Crystal & Space group & Method & Result \\
\hline
CaAgIn4 & Cmcm, orthorhombic & r2SCAN & resistivity–mean free path product along the worst axis 30.3 ×10⁻¹⁶ Ω m² \\
Zr6CoRh & I4/mmm, tetragonal & r2SCAN & resistivity–mean free path product along the worst axis 22.4 ×10⁻¹⁶ Ω m²; charge-current spin polarization P_j -9 % \\
AcNiZn & P-6m2, hexagonal & r2SCAN & resistivity–mean free path product along the worst axis 17.2 ×10⁻¹⁶ Ω m² \\
Ba8PtAg2In & P2/m & r2SCAN & resistivity–mean free path product along the worst axis 47.2 ×10⁻¹⁶ Ω m² \\